Q: What does MACE-MPA-0 (machine-learned potential) give for orthorhombic BaZrGe2(100) surface [Pmn2_1] (7.8 Å film)?
A: The surface energy is 0.6 J/m2.

Q: What does PBE give for the (0001) surface of SnO2 [P3221] (10.4 Å film) (remark: doubtful: it includes the strain energy of another functional's geometry)?
A: The surface energy is 0.8 J/m2.

Q: What does PBE+D4 give for tetragonal Cd3F2Br4(100) surface [I4/mmm] (4.1 Å film) (remark: doubtful: it includes the strain energy of another functional's geometry)?
A: The surface energy is 0.2 J/m2.

Q: What does MEAM (force field) give for rhombohedral PdNi4(10-11) surface [R-3m] (4.5 Å film)?
A: The surface energy is 1.8 J/m2.

Task: estimate the PBE result for hexagonal RhCo(11-20) surface [P-6m2] (8.0 Å film).
Answer: surface energy 2.3 J/m2

Q: What does LDA give for trigonal Ba2OS(11-20) surface [P3m1] (4.6 Å film) (remark: doubtful: it includes the strain energy of another functional's geometry)?
A: The surface energy is 0.3 J/m2.

Task: estimate the PBEsol result for MnP-type NiSi(110) surface [Pnma] (4.2 Å film).
Answer: surface energy 2.2 J/m2

Q: What does PBEsol give for cubic PdSe2(010) surface (6.3 Å film) (remark: doubtful: it includes the strain energy of another functional's geometry)?
A: The surface energy is 0.5 J/m2.

Q: What does PBEsol give for orthorhombic Ca2Pd2Ge(100) surface [Fdd2] (4.9 Å film)?
A: The surface energy is 1.2 J/m2.

Q: What does PBE give for CuPt-ordered InAlP2(11-20) surface [R3m] (8.1 Å film)?
A: The surface energy is 0.7 J/m2.

Task: estimate the WC result for fluorite CaF2(111) surface (12.7 Å film) (remark: doubtful: it includes the strain energy of another functional's geometry).
Answer: surface energy 0.4 J/m2
When the (111) surface of CaF2 (Fm-3m) is measured, the surface energy is 0.45 J/m² ((111) face, 298 K).

Task: estimate the LDA result for the (100) surface of AlCu [C2/m] (12.9 Å film) (remark: doubtful: it includes the strain energy of another functional's geometry).
Answer: surface energy 1.2 J/m2

Task: estimate the r²SCAN result for orthorhombic HfZr2N3(010) surface [Immm] (4.5 Å film).
Answer: surface energy 1.6 J/m2

Q: What does r²SCAN give for the (100) surface of Co2ZrSi2 [I4/mmm] (7.4 Å film) (remark: doubtful: it includes the strain energy of another functional's geometry)?
A: The surface energy is 2.8 J/m2.

Q: What does LDA give for the (010) surface of InGa5As6 [Cm] (6.2 Å film) (remark: doubtful: it includes the strain energy of another functional's geometry)?
A: The surface energy is 0.8 J/m2.

Task: estimate the PBEsol result for orthorhombic ScGe(001) surface [Cmcm] (9.3 Å film).
Answer: surface energy 1.4 J/m2

Q: What does PBEsol give for orthorhombic Au4Ag(001) surface [Immm] (22.1 Å film) (remark: doubtful: it includes the strain energy of another functional's geometry)?
A: The surface energy is 1.2 J/m2.

Task: estimate the MACE-MPA-0 (machine-learned potential) result for cubic K(110) surface [Im-3m] (14.8 Å film).
Answer: surface energy 0.1 J/m2
Experimentally, K (Im-3m) has a mean surface energy of 0.12 J/m².

Task: estimate the MACE-MPA-0 (machine-learned potential) result for monoclinic AuAl(100) surface [P2_1/m] (19.1 Å film) (remark: doubtful).
Answer: surface energy 1.0 J/m2

Q: What does MACE-MPA-0 (machine-learned potential) give for the (001) surface of Ta3Ge2Si4 [C2] (13.3 Å film)?
A: The surface energy is 1.6 J/m2.

Q: What does PBE give for monoclinic Cs2PdI2F4(100) surface [C2/m] (17.7 Å film)?
A: The surface energy is 0.1 J/m2.

Task: estimate the AM05 result for tetragonal Ga3AsSb2(100) surface [I-4m2] (4.2 Å film) (remark: doubtful: it includes the strain energy of another functional's geometry).
Answer: surface energy 0.4 J/m2

Task: estimate the RPBE result for wurtzite InAs(10-10) surface (7.6 Å film) (remark: doubtful: it includes the strain energy of another functional's geometry).
Answer: surface energy 0.3 J/m2
Measurements on InAs (F-43m) find a surface energy of 0.43 J/m² (single crystal, (110) face, indentation).

Task: estimate the PET-MAD-S 1.6 (machine-learned potential) result for hexagonal WSiC2(10-10) surface [P6_3mc] (5.4 Å film).
Answer: surface energy 2.0 J/m2

Task: estimate the revPBE result for tetragonal ZrWTe8(100) surface [P422] (19.4 Å film) (remark: doubtful: it includes the strain energy of another functional's geometry).
Answer: surface energy 0.1 J/m2

Task: estimate the PBE result for monoclinic MgLa2TiO6(010) surface [P2_1/c] (8.4 Å film) (remark: doubtful: it includes the strain energy of another functional's geometry).
Answer: surface energy 1.0 J/m2

Task: estimate the SCC-DFTB (tight binding) result for 2H-Ag(0001) surface (4.8 Å film).
Answer: surface energy 1.0 J/m2
In the lab, Ag (Fm-3m) shows a mean surface energy of 1.14 J/m².

Task: estimate the PBEsol result for hexagonal ZrN(10-10) surface [P6_3/mmc] (11.0 Å film).
Answer: surface energy 1.8 J/m2

Q: What does LDA give for orthorhombic TaRuO4(100) surface [Cmmm] (12.8 Å film)?
A: The surface energy is 1.6 J/m2.

Task: estimate the MACE-MPA-0 (machine-learned potential) result for tetragonal CeNi2GaAs(100) surface [I4mm] (4.1 Å film).
Answer: surface energy 1.1 J/m2

Q: What does r²SCAN give for rhombohedral InAlO3(11-20) surface [R3m] (11.5 Å film) (remark: doubtful: it includes the strain energy of another functional's geometry)?
A: The surface energy is 1.5 J/m2.

Task: estimate the RPBE result for the (010) surface of Ga2AlSb3 [Imm2] (13.0 Å film) (remark: doubtful: it includes the strain energy of another functional's geometry).
Answer: surface energy 0.3 J/m2